At the ωB97X-V level, the adduct Ni(acac)2·(CH$_{3}$)$_{3}$CNH$_{2}$ preceding the gas-phase protolysis to Ni((CH$_{3}$)$_{3}$CNH)(acac) + Hacac (triplet; Hacac: acetylacetone (enol), acac: acetylacetonate) shows a net Hirshfeld charge on the first reactant moiety of -0.21 e and a N$_{α}$ − N$_{β}$ on the first reactant fragment of 1.94.